Simulation summary

At the r2SCAN+rVV10 level, a single Ag adatom on Ta(110) under 3% of biaxial compression shows an adatom–Ta bond length (shortest) at the most stable site of 2.75 Å, a vertical adatom height in the most favourable adsorption site, referenced to the clean surface's outermost atom of 2.18 Å, a net Bader charge at the lowest-energy adsorption site of -0.38 e and an adatom spin moment magnitude (Hirshfeld) at the preferred adsorption site of 0.00 μB.